Calculated properties

| crystal | symmetry | method | onset of direct absorption at 1 per μm [eV] | calculated onset above band gap [eV] | onset of direct absorption at 10 per μm [eV] | direct absorption at 589 nm [per μm] | efficiency of an ideal solar cell 0.5 μm thick by direct absorption [%] |
|---|---|---|---|---|---|---|---|
| La(OH)Br2 | P21/m | r²SCAN+rVV10 shifted to the HSE06 gap | 5.38 | 0.56 | 5.71 | 0.00 | 0.0 |